Relaxed structures from a DFT study of these cases:
- HfCl4 adsorbed on a full inhibitor layer of 1-hexene (bound by BuCHCH2 → C6H11* + ½ H2; 2.7 per nm²) on bare Cu(111)
- the reaction HfCl4 → HfCl3* + Cl* at a full inhibitor layer of 1-hexene (bound by BuCHCH2 → C6H11* + ½ H2; 2.7 per nm²) on bare Cu(111)
- HfCl4 adsorbed on a full inhibitor layer of 1-hexene (bound by BuCHCH2 → C6H11* + ½ H2; 2.7 per nm²), less one molecule per cell, on bare Cu(111)
- the reaction HfCl4 → HfCl3* + Cl* at a full inhibitor layer of 1-hexene (bound by BuCHCH2 → C6H11* + ½ H2; 2.7 per nm²), less one molecule per cell, on bare Cu(111)

They can include metastable forms and reference structures, such as a clean host or a free molecule. Learned potentials proposed many of the starting structures, and made any amorphous part.

A slab (C24Cl4Cu108H44Hf), relaxed in r2SCAN+rVV10 with the first 54 atoms held:
181
Lattice="13.0813 0 0 -6.5407 11.3288 0 0 0 27.5" pbc="T T F"
Cu 2.907 0 6
Cu 7.267 0 6
Cu 11.628 0 6
Cu 0.727 1.259 6
Cu 5.087 1.259 6
Cu 9.448 1.259 6
Cu -1.454 2.518 6
Cu 2.907 2.518 6
Cu 7.267 2.518 6
Cu 0.727 3.776 6
Cu 5.087 3.776 6
Cu 9.448 3.776 6
Cu -1.454 5.035 6
Cu 2.907 5.035 6
Cu 7.267 5.035 6
Cu -3.634 6.294 6
Cu 0.727 6.294 6
Cu 5.087 6.294 6
Cu -1.454 7.553 6
Cu 2.907 7.553 6
Cu 7.267 7.553 6
Cu -3.634 8.811 6
Cu 0.727 8.811 6
Cu 5.087 8.811 6
Cu -5.814 10.07 6
Cu -1.453 10.07 6
Cu 2.907 10.07 6
Cu 1.454 0 8.055
Cu 5.814 0 8.055
Cu 10.174 0 8.055
Cu -0.727 1.259 8.055
Cu 3.634 1.259 8.055
Cu 7.994 1.259 8.055
Cu 1.454 2.518 8.055
Cu 5.814 2.518 8.055
Cu 10.174 2.518 8.055
Cu -0.727 3.776 8.055
Cu 3.634 3.776 8.055
Cu 7.994 3.776 8.055
Cu -2.907 5.035 8.055
Cu 1.454 5.035 8.055
Cu 5.814 5.035 8.055
Cu -0.727 6.294 8.055
Cu 3.634 6.294 8.055
Cu 7.994 6.294 8.055
Cu -2.907 7.553 8.055
Cu 1.454 7.553 8.055
Cu 5.814 7.553 8.055
Cu -5.087 8.811 8.055
Cu -0.727 8.811 8.055
Cu 3.634 8.811 8.055
Cu -2.907 10.07 8.055
Cu 1.454 10.07 8.055
Cu 5.814 10.07 8.055
Cu 6.538 1.237 10.092
Cu 10.898 1.242 10.078
Cu 2.173 1.262 10.102
Cu -0.011 2.511 10.075
Cu 4.327 2.507 10.1
Cu 8.723 2.52 10.111
Cu 6.54 3.776 10.094
Cu 10.864 3.763 10.115
Cu -0.004 5.025 10.075
Cu 4.332 5.033 10.102
Cu -2.187 6.278 10.073
Cu 2.179 6.269 10.103
Cu 6.54 6.256 10.097
Cu 4.36 7.544 10.077
Cu 8.721 7.549 10.097
Cu -0.001 7.571 10.103
Cu -2.202 8.797 10.097
Cu 2.155 8.799 10.112
Cu 6.552 8.812 10.117
Cu 0.019 10.062 10.144
Cu 4.362 10.062 10.07
Cu -2.189 11.309 10.073
Cu 2.15 11.319 10.103
Cu 6.555 11.291 10.108
Cu 2.194 3.769 10.15
Cu 8.697 5.004 10.167
Cu -4.378 10.036 10.151
Cu 0.684 1.249 12.078
Cu 9.463 1.231 12.094
Cu 5.06 1.254 12.074
Cu 7.248 2.512 12.078
Cu 11.617 2.484 12.114
Cu 0.671 3.761 12.088
Cu 5.06 3.762 12.051
Cu -1.458 5.024 12.1
Cu -3.616 6.293 12.093
Cu 0.705 6.281 12.083
Cu 5.062 6.306 12.108
Cu -1.45 7.519 12.095
Cu 2.916 7.549 12.098
Cu 7.251 7.52 12.073
Cu 5.079 8.803 12.097
Cu -1.474 10.063 12.068
Cu 2.944 10.064 12.069
Cu -3.63 11.327 12.086
Cu 5.074 11.318 12.119
Cu 7.27 0.048 12.252
Cu 2.857 2.465 12.281
Cu 9.477 3.741 12.304
Cu 2.9 5.075 12.278
Cu 7.204 5.06 12.274
Cu -3.604 8.751 12.25
Cu 0.738 8.765 12.282
Cu 7.234 10.082 12.312
H 7.37 2.881 14.236
H -1.11 4.692 14.221
C 7.28 0.089 14.326
C 2.158 3.714 14.328
H 1.064 3.762 14.263
C 7.9 3.838 14.303
C -3.661 8.71 14.304
H -0.869 10.008 14.347
C 0.222 10.094 14.35
H -3.87 10.845 14.326
C 2.703 2.417 14.407
C 9.307 3.773 14.425
C 2.828 4.965 14.36
C 7.102 5.005 14.357
C 0.955 8.895 14.417
H 2.952 9.701 14.403
C -4.436 9.908 14.358
C 7.257 10.025 14.489
H 6.592 0.871 14.628
H 1.959 1.641 14.582
H 9.697 2.777 14.631
H 6.051 4.879 14.596
H 2.216 5.821 14.631
H -3.23 5.854 14.595
H 6.709 7.945 14.624
H -2.629 8.795 14.635
H 8.301 0.246 14.658
H 4.449 1.208 14.692
H 4.768 2.928 14.694
H -4.14 7.805 14.662
H 0.377 8.01 14.669
H 2.887 7.979 14.685
H 5.362 9.054 14.673
H -6.186 11.031 14.696
H 3.838 5.002 14.758
H 7.548 5.909 14.759
C 2.376 8.921 14.924
C 4.051 2.172 15.038
C 6.391 8.914 15.03
C 10.035 4.902 15.114
C -1.546 4.71 15.237
H -1.126 6.79 15.615
Cl 11.048 0.688 15.686
H -1.322 3.727 15.666
C -0.885 5.812 16.043
H 9.611 5.027 16.125
H 0.202 5.707 16.058
C 2.473 9.17 16.437
C 3.998 2.162 16.573
C 6.366 8.846 16.566
H 3.53 9.282 16.697
H 1.975 10.123 16.664
H 3.731 0.023 16.793
H 2.216 0.928 16.806
H 3.526 3.088 16.919
H 8.034 7.492 16.888
H 5.603 8.113 16.856
H 5.023 2.169 16.956
H 2.313 7.1 17.05
H -4.609 9.2 16.972
H 6.027 9.813 16.954
C 3.26 0.951 17.13
H -1.234 5.812 17.079
H 0.784 7.98 17.107
C 7.692 8.477 17.218
C 1.857 8.066 17.284
Cl 7.845 1.706 17.5
Hf 10.091 1.238 17.716
H 3.266 0.949 18.221
H 2.006 8.258 18.348
H 7.593 8.447 18.304
Cl 11.14 3.128 18.503
Cl 3.893 10.906 19.276

A slab (C24Cl4Cu108H44Hf), relaxed in r2SCAN+rVV10 with the first 54 atoms held:
181
Lattice="13.0813 0 0 -6.5407 11.3288 0 0 0 27.5" pbc="T T F"
Cu 2.907 0 6
Cu 7.267 0 6
Cu 11.628 0 6
Cu 0.727 1.259 6
Cu 5.087 1.259 6
Cu 9.448 1.259 6
Cu -1.454 2.518 6
Cu 2.907 2.518 6
Cu 7.267 2.518 6
Cu 0.727 3.776 6
Cu 5.087 3.776 6
Cu 9.448 3.776 6
Cu -1.454 5.035 6
Cu 2.907 5.035 6
Cu 7.267 5.035 6
Cu -3.634 6.294 6
Cu 0.727 6.294 6
Cu 5.087 6.294 6
Cu -1.454 7.553 6
Cu 2.907 7.553 6
Cu 7.267 7.553 6
Cu -3.634 8.811 6
Cu 0.727 8.811 6
Cu 5.087 8.811 6
Cu -5.814 10.07 6
Cu -1.453 10.07 6
Cu 2.907 10.07 6
Cu 1.454 0 8.055
Cu 5.814 0 8.055
Cu 10.174 0 8.055
Cu -0.727 1.259 8.055
Cu 3.634 1.259 8.055
Cu 7.994 1.259 8.055
Cu 1.454 2.518 8.055
Cu 5.814 2.518 8.055
Cu 10.174 2.518 8.055
Cu -0.727 3.776 8.055
Cu 3.634 3.776 8.055
Cu 7.994 3.776 8.055
Cu -2.907 5.035 8.055
Cu 1.454 5.035 8.055
Cu 5.814 5.035 8.055
Cu -0.727 6.294 8.055
Cu 3.634 6.294 8.055
Cu 7.994 6.294 8.055
Cu -2.907 7.553 8.055
Cu 1.454 7.553 8.055
Cu 5.814 7.553 8.055
Cu -5.087 8.811 8.055
Cu -0.727 8.811 8.055
Cu 3.634 8.811 8.055
Cu -2.907 10.07 8.055
Cu 1.454 10.07 8.055
Cu 5.814 10.07 8.055
Cu 6.537 1.236 10.094
Cu 10.898 1.241 10.079
Cu 2.174 1.262 10.108
Cu -0.01 2.509 10.076
Cu 4.324 2.504 10.102
Cu 8.721 2.517 10.11
Cu 6.538 3.775 10.094
Cu 10.863 3.761 10.113
Cu -0.003 5.023 10.076
Cu 4.331 5.033 10.1
Cu -2.187 6.276 10.071
Cu 2.177 6.269 10.104
Cu 6.539 6.255 10.096
Cu 4.358 7.544 10.078
Cu 8.721 7.549 10.096
Cu -0.001 7.569 10.104
Cu -2.201 8.796 10.099
Cu 2.153 8.799 10.116
Cu 6.551 8.813 10.118
Cu 0.018 10.06 10.145
Cu 4.36 10.062 10.071
Cu -2.19 11.307 10.075
Cu 2.149 11.319 10.102
Cu 6.555 11.292 10.109
Cu 2.193 3.765 10.157
Cu 8.695 5.003 10.165
Cu -4.377 10.036 10.154
Cu 5.053 3.76 12.048
Cu 0.685 1.249 12.083
Cu 9.461 1.23 12.094
Cu 5.059 1.251 12.077
Cu 7.245 2.511 12.079
Cu 11.617 2.485 12.114
Cu 0.67 3.758 12.095
Cu -1.457 5.02 12.098
Cu -3.615 6.29 12.09
Cu 0.701 6.276 12.087
Cu 5.059 6.306 12.105
Cu -1.452 7.514 12.094
Cu 2.913 7.55 12.102
Cu 7.251 7.52 12.07
Cu 5.078 8.803 12.097
Cu -1.474 10.062 12.072
Cu 2.943 10.064 12.073
Cu -3.629 11.327 12.094
Cu 5.075 11.318 12.119
Cu 7.276 0.045 12.253
Cu 2.857 2.462 12.306
Cu 9.472 3.736 12.292
Cu 2.896 5.076 12.274
Cu 7.199 5.061 12.269
Cu -3.604 8.747 12.251
Cu 0.733 8.762 12.29
Cu 7.237 10.085 12.313
H 7.29 2.929 14.236
C 7.284 0.05 14.323
H 1.073 3.709 14.283
C 2.168 3.697 14.344
C 7.841 3.874 14.294
H -1.114 4.508 14.311
C 2.801 4.971 14.348
C -3.66 8.68 14.305
H -0.876 9.978 14.333
C 0.216 10.056 14.35
H -3.856 10.816 14.349
C 9.249 3.779 14.399
C 7.074 5.058 14.355
C 0.937 8.854 14.437
H 2.929 9.659 14.444
C -4.428 9.883 14.372
C 2.758 2.426 14.452
H -3.153 5.832 14.52
C 7.265 10.005 14.493
H 6.597 0.836 14.614
H 9.607 2.777 14.627
H 4.839 2.953 14.601
H 6.019 4.967 14.594
H 2.163 5.808 14.617
H 6.705 7.926 14.58
H -2.628 8.755 14.636
H 5.364 9.04 14.642
H 8.298 0.201 14.679
H 2.05 1.624 14.662
H 7.55 5.952 14.743
H -4.144 7.774 14.652
H 2.868 7.932 14.692
H 0.35 7.97 14.673
H -6.177 11.01 14.706
H 4.507 1.248 14.807
H 3.808 5.041 14.752
C 2.356 8.868 14.95
C 6.389 8.888 15.003
C 4.127 2.247 15.055
C 10.006 4.891 15.084
C -1.605 4.588 15.295
Cl 10.944 0.592 15.509
H -1.494 3.586 15.738
H -1.019 6.618 15.702
H 9.536 5.09 16.061
C -0.896 5.624 16.145
H 0.173 5.42 16.227
C 6.346 8.786 16.536
C 2.445 9.086 16.469
C 4.14 2.427 16.578
H 6.222 3.018 16.731
H 3.497 9.228 16.735
H 1.93 10.02 16.724
H 3.728 3.412 16.821
H 5.576 8.052 16.803
H 8.003 7.423 16.867
H 6.001 9.745 16.938
H 5.95 1.288 16.953
H 3.463 1.692 17.026
H 2.351 6.99 17.015
H -4.634 9.126 16.977
H 0.795 7.818 17.097
C 5.539 2.28 17.162
H -1.311 5.662 17.156
C 7.66 8.405 17.202
C 1.865 7.935 17.277
Hf 11.302 1.481 17.608
Cl 0.36 2.339 17.708
Cl 9.691 3.046 18.124
H 5.539 2.418 18.244
H 2.005 8.096 18.348
H 7.544 8.363 18.287
Cl 4.579 11.124 19.163

A slab (C24Cu108H44), relaxed in r2SCAN+rVV10 with the first 54 atoms held:
176
Lattice="13.0813 0 0 -6.5407 11.3288 0 0 0 25" pbc="T T F"
Cu 2.907 0 6
Cu 7.267 0 6
Cu 11.628 0 6
Cu 0.727 1.259 6
Cu 5.087 1.259 6
Cu 9.448 1.259 6
Cu -1.454 2.518 6
Cu 2.907 2.518 6
Cu 7.267 2.518 6
Cu 0.727 3.776 6
Cu 5.087 3.776 6
Cu 9.448 3.776 6
Cu -1.454 5.035 6
Cu 2.907 5.035 6
Cu 7.267 5.035 6
Cu -3.634 6.294 6
Cu 0.727 6.294 6
Cu 5.087 6.294 6
Cu -1.454 7.553 6
Cu 2.907 7.553 6
Cu 7.267 7.553 6
Cu -3.634 8.811 6
Cu 0.727 8.811 6
Cu 5.087 8.811 6
Cu -5.814 10.07 6
Cu -1.453 10.07 6
Cu 2.907 10.07 6
Cu 1.454 0 8.056
Cu 5.814 0 8.056
Cu 10.174 0 8.056
Cu -0.727 1.259 8.056
Cu 3.634 1.259 8.056
Cu 7.994 1.259 8.056
Cu 1.454 2.518 8.056
Cu 5.814 2.518 8.056
Cu 10.174 2.518 8.056
Cu -0.727 3.776 8.056
Cu 3.634 3.776 8.056
Cu 7.994 3.776 8.056
Cu -2.907 5.035 8.056
Cu 1.454 5.035 8.056
Cu 5.814 5.035 8.056
Cu -0.727 6.294 8.056
Cu 3.634 6.294 8.056
Cu 7.994 6.294 8.056
Cu -2.907 7.553 8.056
Cu 1.454 7.553 8.056
Cu 5.814 7.553 8.056
Cu -5.087 8.811 8.056
Cu -0.727 8.811 8.056
Cu 3.634 8.811 8.056
Cu -2.907 10.07 8.056
Cu 1.454 10.07 8.056
Cu 5.814 10.07 8.056
Cu 6.54 1.236 10.089
Cu 10.904 1.244 10.075
Cu 2.179 1.261 10.104
Cu -0.004 2.528 10.099
Cu 4.331 2.508 10.101
Cu 8.726 2.521 10.114
Cu 6.54 3.774 10.101
Cu 10.871 3.768 10.114
Cu 0.007 5.008 10.103
Cu 4.351 5.024 10.072
Cu -2.18 6.279 10.067
Cu 2.167 6.282 10.075
Cu 6.543 6.258 10.09
Cu 4.358 7.545 10.074
Cu -4.36 7.554 10.091
Cu 0.001 7.563 10.107
Cu -2.205 8.801 10.103
Cu 2.154 8.803 10.118
Cu 6.547 8.817 10.117
Cu -4.384 10.038 10.148
Cu 4.358 10.062 10.069
Cu -2.18 11.311 10.074
Cu 2.147 11.321 10.105
Cu 6.555 11.3 10.109
Cu 2.161 3.74 10.17
Cu 8.703 5.004 10.152
Cu 0.02 10.058 10.15
Cu 9.461 1.225 12.094
Cu 0.711 1.251 12.069
Cu 5.077 1.255 12.081
Cu 7.253 2.511 12.077
Cu 11.612 2.482 12.094
Cu 5.067 3.777 12.078
Cu -1.457 5.037 12.09
Cu 2.913 5.067 12.097
Cu -3.619 6.309 12.07
Cu 0.733 6.279 12.109
Cu 5.063 6.296 12.097
Cu -1.448 7.523 12.084
Cu 2.909 7.535 12.107
Cu 7.25 7.518 12.061
Cu 5.066 8.797 12.091
Cu -1.476 10.061 12.081
Cu 2.937 10.06 12.078
Cu -3.619 11.32 12.069
Cu 5.071 11.321 12.115
Cu 7.272 0.048 12.266
Cu 2.939 2.49 12.298
Cu 9.482 3.739 12.295
Cu 0.679 3.798 12.281
Cu 7.23 5.059 12.261
Cu -3.617 8.765 12.272
Cu 0.729 8.761 12.296
Cu 7.218 10.078 12.312
C 7.173 0.098 14.344
H 1.159 1.494 14.296
C 1.641 2.476 14.347
C 0.752 3.591 14.343
C 7.447 5.008 14.309
C -3.827 8.818 14.322
H -0.971 10.017 14.308
C 3.039 2.483 14.446
H 7.791 2.884 14.371
C 9.691 3.845 14.441
C 8.293 3.855 14.36
C 0.838 8.896 14.443
H 2.85 9.656 14.442
C -4.694 9.959 14.386
C 0.12 10.101 14.351
H -4.2 10.933 14.392
H -3.046 5.971 14.492
H 6.632 7.824 14.459
C 6.994 9.95 14.483
H 6.464 0.879 14.606
H 3.502 1.515 14.624
H -0.269 3.359 14.633
H 3.387 4.603 14.594
H -1.591 5.02 14.554
H 8.178 0.263 14.722
H 10.144 2.88 14.668
H 4.83 3.617 14.683
H 1.119 4.534 14.741
H 6.428 4.865 14.655
H 7.881 5.942 14.657
H -4.24 7.88 14.683
H 2.733 7.935 14.74
H 0.239 8.017 14.677
H 5.194 8.792 14.657
H -2.813 8.986 14.677
H 6.518 10.902 14.706
C -2.626 5.051 14.917
C 3.784 3.667 15.009
C 6.249 8.729 14.953
C 2.252 8.896 14.97
C -2.603 5.17 16.445
C 3.746 3.722 16.543
H 6.152 6.381 16.522
H -2.069 7.272 16.481
C 6.331 8.539 16.472
C 2.345 9.158 16.481
H -0.692 6.17 16.554
H 4.606 7.226 16.557
H 3.402 9.253 16.749
H 1.878 10.122 16.707
H 9.454 5.298 16.81
H 7.383 8.525 16.775
H 4.053 1.605 16.944
H 5.542 2.553 16.862
H 2.702 3.726 16.874
H -2.237 4.229 16.869
H 4.184 4.673 16.866
C -1.719 6.323 16.897
C 5.637 7.259 16.919
H 5.88 9.409 16.963
H 2.106 7.081 17.064
C 4.499 2.57 17.195
H 0.619 8.027 17.152
C 1.697 8.064 17.318
H -1.698 6.42 17.983
H 5.612 7.17 18.007
H 4.5 2.659 18.283
H 1.862 8.228 18.384

A slab (C24Cu108H44), relaxed in r2SCAN+rVV10 with the first 54 atoms held:
176
Lattice="13.0813 0 0 -6.5407 11.3288 0 0 0 25" pbc="T T F"
Cu 2.907 0 6
Cu 7.267 0 6
Cu 11.628 0 6
Cu 0.727 1.259 6
Cu 5.087 1.259 6
Cu 9.448 1.259 6
Cu -1.454 2.518 6
Cu 2.907 2.518 6
Cu 7.267 2.518 6
Cu 0.727 3.776 6
Cu 5.087 3.776 6
Cu 9.448 3.776 6
Cu -1.454 5.035 6
Cu 2.907 5.035 6
Cu 7.267 5.035 6
Cu -3.634 6.294 6
Cu 0.727 6.294 6
Cu 5.087 6.294 6
Cu -1.454 7.553 6
Cu 2.907 7.553 6
Cu 7.267 7.553 6
Cu -3.634 8.811 6
Cu 0.727 8.811 6
Cu 5.087 8.811 6
Cu -5.814 10.07 6
Cu -1.453 10.07 6
Cu 2.907 10.07 6
Cu 1.454 0 8.056
Cu 5.814 0 8.056
Cu 10.174 0 8.056
Cu -0.727 1.259 8.056
Cu 3.634 1.259 8.056
Cu 7.994 1.259 8.056
Cu 1.454 2.518 8.056
Cu 5.814 2.518 8.056
Cu 10.174 2.518 8.056
Cu -0.727 3.776 8.056
Cu 3.634 3.776 8.056
Cu 7.994 3.776 8.056
Cu -2.907 5.035 8.056
Cu 1.454 5.035 8.056
Cu 5.814 5.035 8.056
Cu -0.727 6.294 8.056
Cu 3.634 6.294 8.056
Cu 7.994 6.294 8.056
Cu -2.907 7.553 8.056
Cu 1.454 7.553 8.056
Cu 5.814 7.553 8.056
Cu -5.087 8.811 8.056
Cu -0.727 8.811 8.056
Cu 3.634 8.811 8.056
Cu -2.907 10.07 8.056
Cu 1.454 10.07 8.056
Cu 5.814 10.07 8.056
Cu 6.539 1.235 10.094
Cu 10.899 1.243 10.08
Cu 2.173 1.263 10.102
Cu -0.012 2.511 10.076
Cu 4.326 2.508 10.098
Cu 8.723 2.516 10.11
Cu 6.542 3.776 10.093
Cu 10.863 3.761 10.118
Cu -0.004 5.025 10.075
Cu 4.332 5.033 10.099
Cu -2.186 6.279 10.07
Cu 2.177 6.267 10.107
Cu 6.541 6.257 10.094
Cu 4.357 7.544 10.077
Cu 8.721 7.548 10.096
Cu 0 7.569 10.105
Cu -2.202 8.796 10.1
Cu 2.154 8.799 10.114
Cu 6.55 8.812 10.118
Cu 0.019 10.062 10.148
Cu 4.36 10.061 10.07
Cu -2.19 11.307 10.073
Cu 2.149 11.319 10.106
Cu 6.555 11.291 10.106
Cu 2.191 3.769 10.156
Cu 8.7 5 10.166
Cu -4.379 10.036 10.15
Cu 5.067 3.765 12.047
Cu 2.908 -0.001 12.085
Cu 9.464 1.224 12.097
Cu 0.684 1.252 12.077
Cu 5.058 1.253 12.069
Cu 7.245 2.511 12.077
Cu 11.619 2.487 12.124
Cu 0.665 3.765 12.096
Cu -1.461 5.023 12.099
Cu -3.612 6.291 12.088
Cu 0.701 6.274 12.092
Cu 5.063 6.306 12.101
Cu -1.45 7.516 12.096
Cu 2.911 7.549 12.101
Cu 7.251 7.522 12.072
Cu 5.076 8.801 12.098
Cu -1.477 10.063 12.073
Cu 2.943 10.06 12.073
Cu 5.073 11.319 12.116
Cu 7.273 0.047 12.266
Cu 2.858 2.468 12.28
Cu 9.474 3.719 12.308
Cu 2.907 5.075 12.277
Cu 7.217 5.069 12.265
Cu -3.606 8.751 12.253
Cu 0.731 8.763 12.286
Cu 7.232 10.081 12.309
C 7.315 0.13 14.349
H 7.33 2.925 14.251
C 2.243 3.705 14.337
H 1.15 3.759 14.284
C 7.931 3.837 14.318
C 7.222 5.065 14.343
C -3.7 8.718 14.306
H -0.879 10.105 14.344
H -3.935 10.848 14.326
C 2.783 2.407 14.41
C 2.915 4.955 14.357
C 0.906 8.928 14.413
C -4.494 9.907 14.357
C 0.214 10.156 14.354
C 9.322 3.665 14.451
H -2.835 5.628 14.47
H 2.911 9.701 14.463
C 7.198 10.017 14.483
H 6.648 0.934 14.637
H 4.533 1.196 14.634
H 2.04 1.634 14.596
H 4.852 2.918 14.65
H -1.08 3.778 14.573
H 6.172 5.023 14.617
H 2.31 5.807 14.65
H -2.671 8.824 14.642
H 5.313 9.016 14.638
H 8.338 0.254 14.688
H 9.637 2.642 14.653
H 3.934 4.988 14.731
H 7.746 5.936 14.724
H -4.16 7.801 14.662
H 6.682 7.93 14.668
H 2.822 7.97 14.669
H 0.289 8.07 14.67
H -6.256 11.022 14.678
C 2.32 8.907 14.944
C 4.146 2.155 15.004
C 6.334 8.907 15.026
C 10.164 4.733 15.109
H -0.44 6.081 15.144
C -1.521 4.246 15.466
H 9.657 5.076 16.026
C -0.621 5.368 15.956
H -1.599 3.455 16.22
H 0.348 5 16.299
C 4.141 2.12 16.539
C 2.385 9.086 16.469
C 6.268 8.898 16.563
H 1.839 9.994 16.742
H -2.677 11.309 16.727
H 2.357 0.896 16.799
H -1.083 5.914 16.784
H 3.429 9.248 16.755
H 5.179 2.111 16.89
H 3.689 3.043 16.916
H 5.514 8.162 16.864
H 5.901 9.874 16.902
H 2.365 6.976 16.969
H 7.952 7.59 16.964
H 0.772 7.731 17.003
H -4.721 9.306 16.986
C 3.408 0.905 17.095
C 1.827 7.892 17.231
C 7.589 8.581 17.25
H 3.442 0.881 18.185
H 1.915 8.033 18.309
H 7.476 8.593 18.336

A slab (C24Cl4Cu108H44Hf), relaxed in r2SCAN+rVV10 with the first 54 atoms held:
181
Lattice="13.0813 0 0 -6.5407 11.3288 0 0 0 27.5" pbc="T T F"
Cu 2.907 0 6
Cu 7.267 0 6
Cu 11.628 0 6
Cu 0.727 1.259 6
Cu 5.087 1.259 6
Cu 9.448 1.259 6
Cu -1.454 2.518 6
Cu 2.907 2.518 6
Cu 7.267 2.518 6
Cu 0.727 3.776 6
Cu 5.087 3.776 6
Cu 9.448 3.776 6
Cu -1.454 5.035 6
Cu 2.907 5.035 6
Cu 7.267 5.035 6
Cu -3.634 6.294 6
Cu 0.727 6.294 6
Cu 5.087 6.294 6
Cu -1.454 7.553 6
Cu 2.907 7.553 6
Cu 7.267 7.553 6
Cu -3.634 8.811 6
Cu 0.727 8.811 6
Cu 5.087 8.811 6
Cu -5.814 10.07 6
Cu -1.453 10.07 6
Cu 2.907 10.07 6
Cu 1.454 0 8.055
Cu 5.814 0 8.055
Cu 10.174 0 8.055
Cu -0.727 1.259 8.055
Cu 3.634 1.259 8.055
Cu 7.994 1.259 8.055
Cu 1.454 2.518 8.055
Cu 5.814 2.518 8.055
Cu 10.174 2.518 8.055
Cu -0.727 3.776 8.055
Cu 3.634 3.776 8.055
Cu 7.994 3.776 8.055
Cu -2.907 5.035 8.055
Cu 1.454 5.035 8.055
Cu 5.814 5.035 8.055
Cu -0.727 6.294 8.055
Cu 3.634 6.294 8.055
Cu 7.994 6.294 8.055
Cu -2.907 7.553 8.055
Cu 1.454 7.553 8.055
Cu 5.814 7.553 8.055
Cu -5.087 8.811 8.055
Cu -0.727 8.811 8.055
Cu 3.634 8.811 8.055
Cu -2.907 10.07 8.055
Cu 1.454 10.07 8.055
Cu 5.814 10.07 8.055
Cu 8.697 0.004 10.125
Cu 10.893 1.25 10.105
Cu 2.175 1.252 10.106
Cu 6.552 1.269 10.12
Cu -0.026 2.491 10.066
Cu 4.341 2.504 10.105
Cu 8.711 2.497 10.128
Cu 2.188 3.748 10.077
Cu -2.174 3.763 10.135
Cu 6.544 3.765 10.117
Cu -0.023 5.039 10.08
Cu 4.354 5.03 10.09
Cu 8.68 5.027 10.115
Cu -2.18 6.257 10.1
Cu 2.165 6.28 10.076
Cu 6.528 6.272 10.079
Cu 4.351 7.548 10.078
Cu -4.36 7.557 10.101
Cu 0.002 7.566 10.123
Cu -2.206 8.794 10.097
Cu 2.147 8.803 10.114
Cu 6.551 8.817 10.117
Cu -4.374 10.039 10.132
Cu 0.019 10.06 10.121
Cu 4.359 10.078 10.078
Cu -2.181 11.308 10.076
Cu 6.537 11.307 10.125
Cu 0.719 3.749 12.029
Cu 5.066 1.25 12.074
Cu 0.716 1.282 12.105
Cu 5.032 3.762 12.075
Cu 9.447 3.791 12.096
Cu 2.866 5.023 12.123
Cu 0.739 6.252 12.12
Cu 5.042 6.309 12.107
Cu 9.445 6.268 12.094
Cu -1.465 7.508 12.079
Cu 2.903 7.52 12.109
Cu 7.245 7.53 12.081
Cu 5.071 8.792 12.082
Cu -1.472 10.039 12.059
Cu 2.904 10.027 12.065
Cu -3.619 11.319 12.082
Cu 5.085 11.282 12.148
Cu 7.224 0.032 12.209
Cu 9.425 1.259 12.156
Cu -1.429 2.51 12.184
Cu 7.205 5.089 12.227
Cu 2.884 2.511 12.254
Cu 7.28 2.568 12.27
Cu -1.442 5.016 12.259
Cu -3.623 8.738 12.26
Cu 0.723 8.74 12.309
Cu -5.827 10.097 12.255
Cl 10.745 0.917 14.08
H 5.332 3.888 14.159
C 6.37 4.25 14.19
C 6.555 5.658 14.164
C 0.355 11.241 14.232
H 5.668 6.263 14.341
C -3.754 8.671 14.334
H -1.047 9.619 14.284
C 0.021 9.851 14.309
C -4.36 9.955 14.294
H -3.683 10.817 14.282
C 7.383 3.282 14.362
H 2.792 9.785 14.374
C -5.742 10.25 14.361
H 6.073 0.571 14.503
C 0.894 8.778 14.487
H 7.857 0.22 14.64
H 7.015 2.294 14.626
Hf 0.83 3.626 14.627
H 7.452 6.069 14.615
H -5.964 11.296 14.573
Cl 2.902 2.234 14.65
H 9.026 4.644 14.678
Cl -1.176 5.094 14.708
H -4.358 7.835 14.669
H 0.424 7.829 14.734
H 6.609 8.253 14.664
H -2.725 8.615 14.674
H 5.364 9.48 14.746
H 3.819 5.639 14.756
H 9.458 2.959 14.86
H 2.9 8.1 14.858
H 1.5 6.14 15.031
C 2.3 9.01 14.982
C 6.404 9.268 15.019
C 8.661 3.679 15.05
C 1.88 5.294 15.618
C 3.344 5.333 15.691
Cl -0.036 2.244 16.325
C 6.548 9.311 16.549
C 2.35 9.46 16.453
C 8.424 3.769 16.568
H 5.208 5.09 16.575
H 1.386 5.319 16.6
H 1.727 10.352 16.572
C 4.134 5.023 16.727
H 3.376 9.77 16.677
H 5.263 2.551 16.818
H 7.579 4.441 16.758
H 7.612 9.337 16.804
H 8.113 2.781 16.926
H 4.849 7.996 16.901
H 6.12 10.25 16.914
H 9.938 5.25 17.032
H 6.407 7.189 16.951
H 10.507 3.588 17.143
H 0.876 8.076 17.249
C 5.888 8.114 17.217
C 9.652 4.24 17.332
H 2.54 7.495 17.348
C 1.908 8.383 17.433
H 2.868 2.623 17.512
C 4.974 2.352 17.853
H 4.923 1.269 17.982
C 3.678 4.544 18.068
C 3.64 3.01 18.182
H 2.682 4.938 18.296
H 5.9 8.201 18.305
H 9.462 4.248 18.407
H 5.772 2.73 18.498
H 1.968 8.744 18.462
H 4.355 4.935 18.837
H 3.334 2.742 19.198
